- Ca2Zn3S4Se (space group I-4m2): r2SCAN+D4 direction-averaged hole mass m_h (harmonic mean) 1.553 m_0
- Ag2ZnSnS3Se (space group P1): r2SCAN (remark: without LO-TO splitting) top zone-centre optical mode 335 cm^-1
- ordered Ba0.5Sr0.5AgP (space group P-3m1), -3.6% biaxial strain in the (0001) plane: PBEsol+SOC lowest zone-center optical phonon frequency (negative if imaginary) 78.73 cm^-1
- SrLaYAg (space group P4mm): PBEsol average volume per atom 31.4 Å³/atom
- ordered Mg0.25Cd0.75Se (space group P-43m): HSE06 calculated minimum vertical band gap 2.009 eV
- SrAg2In (space group F-43m): LDA lowest zone-center optical phonon frequency (negative if imaginary) 78.73 cm^-1
- GaAl5P3As3 (space group Pmm2): r2SCAN direction-averaged hole mass m_h (harmonic mean) 0.347 m_0, isotropic shear modulus μ (Hill approximation) 49.20 GPa, Young's modulus (Voigt–Reuss–Hill average) 123.3 GPa, Poisson's ratio from the Hill-averaged bulk and shear moduli 0.253, H_V (empirical estimate) 7.428 GPa
- ScIrCoAl (space group F-43m): MN12-SX (remark: doubtful) calculated band gap E_g 0.32 eV
- HP1-silicon disulfide: LDA lowest zone-center optical phonon frequency (negative if imaginary) 79.45 cm^-1
- elpasolite cesium sodium indium chloride: HSE06 average volume per atom 30.3 Å³/atom
- Hg4SSeTe2 (space group I-42m): r2SCAN lowest zone-center optical phonon frequency (negative if imaginary) 12.68 cm^-1
- TaNbCN (space group P-3m1): PBEsol density of states N(E) averaged over approximately E_F ± 0.2 eV 0.506 states/eV per atom, isotropic shear modulus μ (Hill approximation) 201.5 GPa, Young's modulus (Voigt–Reuss–Hill average) 498.6 GPa, single-crystal elastic constant C11 538.5 GPa, single-crystal elastic constant C12 160.1 GPa, single-crystal elastic constant C13 194.8 GPa